FeRh4Si2 (space group #166); HSE06; total magnetic moment per atom 0.6 μB/atom
IrCo, film, in (010) orientation,, about 8 Å thick ({0001} on the underlying hexagonal axes), with Pt for the outermost Co; HSE06; total magnetic moment per atom 0.8 μB/atom
CoCu2Al, (11-20) film, about 8 Å thick, with Ti for the outermost Al; PBEsol; total magnetic moment per atom 0.1 μB/atom
Mn2Hg5 (space group P4/mbm), (100) surface, 14.6 Å film; LDA; total magnetic moment per atom 1.1 μB/atom
ZrVS4 (space group #7); r2SCAN+SOC; total magnetic moment per atom 0.2 μB/atom
CrNi5 (space group #123); r2SCAN (remark: doubtful); total magnetic moment per atom 0.6 μB/atom
Mn2FePdNi2 (space group #99), (1 1 0)-oriented surface, 7.7 Å film; r2SCAN+rVV10; total magnetic moment per atom 2.2 μB/atom
Ce2Ni2Sn (space group Immm), (010) surface, 5.8 Å film; r2SCAN; total magnetic moment per atom 0.3 μB/atom
ZnVO3 (space group P-1), (001) surface, 19.9 Å film; MS1; total magnetic moment per atom 0.2 μB/atom
MnCo2Al (space group #225), (1 1 0)-oriented surface, 4.0 Å film; HSE06; total magnetic moment per atom 1.7 μB/atom
KGdS2 (space group #166), (11-20)-oriented surface, 4.0 Å film; HISS; total magnetic moment per atom 1.8 μB/atom
Co3NiCu3 (space group I4mm), (100) surface, 3.7 Å film; PBEsol; total magnetic moment per atom 0.9 μB/atom
CoPt4 (space group R-3m), (10-11) surface, 7.1 Å film; r2SCAN; total magnetic moment per atom 0.7 μB/atom
MgFe3O4 (space group #221); r2SCAN; total magnetic moment per atom 1.5 μB/atom
PdFeOTe (space group #129), (1 0 1)-oriented surface, 3.5 Å film; BEEF-vdW (remark: doubtful: the cells may differ in a second way, such as a distortion that only some of them made, so their differences needn't come from the stated change); total magnetic moment per atom 0.9 μB/atom
CrMnSe4 (space group #10), nanosheet, 2 layers; r2SCAN; total magnetic moment per atom 0.9 μB/atom